First-principles data

revTPSS run on Ir2CuAl (Fm-3m) finished: formation energy = -0.36 eV atom⁻¹
DFT (r2SCAN) run on Tl4SbBi3 (P-43m) finished: density = 8.082 g cm⁻³, average distance from each atom to its closest neighbor = 2.946 angstrom, a-axis length = 6.853 angstrom, Tl-site bond length averaged over the 4 nearest neighbours = 2.968 angstrom
DFT (r2SCAN) run on ScRh3B2 (P6/mmm), [0001], [1-100] shear strain component = +4.5% finished: average distance from each atom to its closest neighbor = 2.279 angstrom, minimum distance from Rh to its nearest neighbors = 2.121 angstrom, distance from rhodium to the furthest atom in its first coordination sphere = 2.220 angstrom
hybrid DFT (HSE06) run on orthorhombic Cu2GeSe3 (Imm2), -1% biaxial strain in the (010) plane finished: elastic strain energy = 1.648 meV atom⁻¹, mean in-plane normal stress in the tension-positive convention = -1.228 GPa
hybrid DFT (HSE06) run on CsK2RbAu2P2 (Pm), (001)-plane biaxial strain: -1% finished: calculated band gap = 1.48 eV
PET-MAD-S 1.6 (machine-learned potential) run on MgZn3O4 (Cmmm) finished: mean atomic volume = 9.6 A^3/atom
hybrid DFT (HSE06) run on SbNbO4 (Cmc21), (001)-plane biaxial strain: -0.8% finished: calculated smallest direct gap = 3.577 eV, elastic strain energy = 1.254 meV atom⁻¹, mean in-plane normal stress in the tension-positive convention = -1.803 GPa; vs observed: unstrained SbNbO4 (Pna21): band gap = 3.12 eV (powder)
DFT (PBEsol) run on MgPd2Al (Fm-3m) (remark: without LO-TO splitting) finished: ω_max(Γ) = 307 cm⁻¹
DFT (r2SCAN) run on CsBrF2 (Pnnm), +1.5% biaxial strain in the (010) plane (remark: without LO-TO splitting) finished: ω_max(Γ) = 449 cm⁻¹
MACE-MPA-0 (machine-learned potential) run on LaSiGe (P6/mmm) finished: mean atomic volume = 23.0 A^3/atom
DFT (PBEsol) run on Ni5Pb (Cmmm), in the Ni5Ge lattice finished: average DOS within approximately ±0.2 eV of the Fermi level = 1.222 states/eV per atom
hybrid DFT (HSE06) run on WAlO4 (Cmmm), (001)-plane biaxial strain: -1% finished: average DOS within approximately ±0.2 eV of the Fermi level = 0.057 states/eV per atom, elastic strain energy = 3.392 meV atom⁻¹, mean in-plane normal stress in the tension-positive convention = -5.546 GPa
DFT (PBEsol) run on LiIn2SbS2 (I-4m2) finished: mean atomic volume = 25.9 A^3/atom
SevenNet-l3i5 (machine-learned potential) run on D022 VPd3 (I4/mmm), [100], [001] shear strain component = +4.5% (remark: without LO-TO splitting) finished: ω_max(Γ) = 232 cm⁻¹
DFT (PBEsol) run on LaBiFeAlO6 (R3) (remark: not the ground state; without LO-TO splitting) finished: ω_max(Γ) = 688 cm⁻¹
DFT (PBEsol) run on Sn2C9Si (P3m1) finished: density = 5.422 g cm⁻³, average distance from each atom to its closest neighbor = 1.680 angstrom, a-axis length = 2.841 angstrom, length of lattice vector c = 16.37 angstrom, C-site bond length averaged over the 4 nearest neighbours = 1.817 angstrom